Computed values

When an In atom (neighbours O at 2.07, 2.08, 2.16, 2.18, 2.51 and 2.60 Å; nearest metal Zn at 3.01 Å; 6.13 Å from the defect) at an O vacancy holding one H (charge 0; as H on metal; the missing O was bonded to 3 In; nearest metals In at 1.9 Å, In at 2.3 Å, In at 2.8 Å, In at 3.1 Å and Ga at 3.1 Å) in amorphous 4:1:1 indium-gallium-zinc oxide is calculated with LAK on r2SCAN geometries (remark: a learned potential made the glass; the structure isn't a minimum in HSE06; this form is never the stable one in HSE06), the net s spin on the atom (in its PAW sphere) is 0.002 electrons, the net p spin on the atom (in its PAW sphere) is 0.001 electrons and the net d spin on the atom (in its PAW sphere) is 0.000 electrons.
We ran DFT-HSE06 on an O vacancy near the SiO2/polar-Al0.25Ga0.75N interfaces (1.4 Å into the amorphous SiO2 from interface 1, the metal face, (0001), of Al0.25Ga0.75N against SiO2, at a site bonded to 1 Ga + 2 Si) (remark: one site in one model; the carrier is trapped on other atoms nearby) and found that its net spin moment (charge state +1) is 1 μB, its shortest distance across the vacancy, Si-Ga (charge state +1) is 4.03 Å and its largest Hirshfeld spin of one atom, on Ga (charge state +1) is 0.55 μB.
We ran transition-state theory on r2SCAN+rVV10 with PBEsol's prefactor on an isolated Mn adatom at the A-type step (square microfacet) of Ru(0001) (remark: this method missed its lab check on barriers; the slab's magnetism may be an artefact) and found that its rate per path of hopping on the terrace (25 °C) is 1.6e+10 s⁻¹ and its rate per path of hopping on the terrace (100 °C) is 4.4e+10 s⁻¹.
We ran HSE06-D3(BJ)//r2SCAN+rVV10 on the reaction SiH3* + H* → SiH4(g) (recombinative desorption) at two neighbouring top atoms (Ga-SiH3 and Ga-H) on otherwise H-terminated GaN(0001) (H on three top atoms in four, 1.05 nm² cell) (remark: not checked against measurements; the surface rearranged as it relaxed) and found that its reaction energy (to the separated products) is 2.85 eV, its reaction energy (to the adsorbed products, before desorption) is 2.31 eV and its desorption energy of the gaseous product is 0.54 eV.
We ran DFT-r2SCAN on substitutional Ga on the Ti site in amorphous TiB2 (mean over sites) (remark: not checked against measurements; a learned potential made the glass; some hops end in hardly any well; sites were chosen for an easy hop of the host's atom) and found that its barrier to hop into a neighbouring Ti vacancy is 0.78 eV.
We ran DD-r2SCAN on Si(i) in diamond cubic silicon [Fd-3m] (net spin 0 μB at charge 0 and 1 μB at charge -1) and found that its transition level above valence band (0/-1) is 1.04 eV and its transition level below conduction band (0/-1) is 0.11 eV.
We ran B2GP-PLYP-D3(BJ)//ωB97X-D3(BJ) on the gas-phase ion-pair formation e⁻ + TiCl3(dmp) → TiCl3⁻ + dmp⁺ (rearranged) + e⁻ (dmp: 3-dimethylaminopropyl) (remark: not checked against measurements) and found that its thermochemical threshold energy at 0 K is 5.91 eV.
We ran HSE06//r2SCAN+rVV10 on the reaction 1/2 Cl2(g) → Cl(surface) on initially bare 4H-SiC(11-20) after adsorption of 18.6 Cl per nm² (1.07 nm² cell) (remark: r2SCAN+rVV10 missed its lab check on metals; a rebuilt layer, which a real surface needn't reach) and found that its mean reaction energy (from zero up to this coverage) is -1.33 eV and its mean reaction energy (from 14.9 per nm² up to this coverage) is 0.11 eV.